According to DFT-PBEsol, a lone Si ad-atom on Zr(0001) has a nearest Zr neighbor distance at the minimum-energy binding site of 2.59 Å, a Δz from the clean surface's topmost atom, at the most stable binding site of 1.53 Å and an adatom local spin magnetic moment, magnitude, by Hirshfeld analysis at the energetically most favorable site of 0.00 Bohr magnetons.